DFT results

Calculations on the orthorhombic PtGe2(010)/cubic KBr(100) interface with r2SCAN+rVV10 yield a shortest interatomic distance across the interface of 3.09 Å and a dipole potential step across the interface of 0.968 eV.
Calculations on the cubic Fe(100)/cubic KZnF3(100) interface with r2SCAN+rVV10 yield a shortest interatomic distance across the interface of 2.12 Å and a dipole potential step across the interface of -0.166 eV.